{"formula": "Ba2CaIn2Sb4 (barium calcium indium antimonide)", "sg": "C2/m, monoclinic", "case": "(010)-oriented surface, 7.7 Å film", "xc": "rev-vdW-DF2", "remark": "doubtful: it includes the strain energy of another functional's geometry", "surface energy [J/m²]": 0.62}
{"formula": "Gd2CoAl4Ge2 (gadolinium cobalt aluminum germanide)", "sg": "I4/mmm, tetragonal", "case": "(100)-oriented surface, 4.1 Å film", "xc": "DFT (PBEsol)", "theoretical band gap [eV]": 0.00}
{"formula": "HfTiTe4 (hafnium titanium telluride)", "sg": "P-3m1, trigonal", "case": "neutral hafnium vacancy, 36-atom cell, from the pure elements", "xc": "HSE06+D3(BJ)", "remark": "doubtful: it includes the strain energy of another functional's geometry", "formation energy [eV]": 5.78}
{"formula": "V6MnIn intermetallic", "sg": "Pm-3, cubic", "case": "neutral indium-on-manganese antisite, 32-atom cell", "xc": "r²SCAN+rVV10", "density of states within about 0.4 eV of the Fermi level [states/eV per atom]": 0.976}
{"formula": "HfNi6Si4 (hafnium nickel silicide)", "sg": "P-6m2, hexagonal", "case": "neutral nickel-on-silicon antisite (9-fold site), 33-atom cell", "xc": "DFT (r2SCAN)", "spin polarisation near the Fermi level [%]": -14.02, "net spin moment of the cell [μB]": 1.069, "largest spin moment on one atom [μB]": 0.903}
{"formula": "UPTe", "sg": "I4/mmm, tetragonal", "case": "neutral tellurium-on-phosphorus antisite, 30-atom cell", "xc": "rVV10", "density of states within about 0.4 eV of the Fermi level [states/eV per atom]": 1.730, "spin polarisation near the Fermi level [%]": 69.21, "net spin moment of the cell [μB]": 17.27, "largest spin moment on one atom [μB]": 1.641}
{"formula": "Pd5Au intermetallic", "sg": "C2/m, monoclinic", "case": "(010)-oriented surface, 8.3 Å film", "xc": "DFT (PBEsol)", "remark": "doubtful", "density of states within about 0.2 eV of the Fermi level [states/eV per atom]": 1.953}
{"formula": "MnAu2Zn intermetallic", "sg": "Fm-3m, cubic", "xc": "BEEF-vdW", "net magnetic moment [μB per atom]": 0.98, "expt.": "MnAu2Zn (B2, Pm-3m): saturation moment per atom 1.15 μB"}